r²SCAN+rVV10 predicts that Sc4SbTe4 in C2/m has a Sc 3d projected DOS at the Fermi level (states/eV per Sc atom) of 0.57, a Sb 5s projected DOS at the Fermi level (states/eV per Sb atom) of 0.001, a Sb 5p projected DOS at the Fermi level (states/eV per Sb atom) of 0.044, a Te 5s projected DOS at the Fermi level (states/eV per Te atom) of 0.001 and a Te 5p projected DOS at the Fermi level (states/eV per Te atom) of 0.050.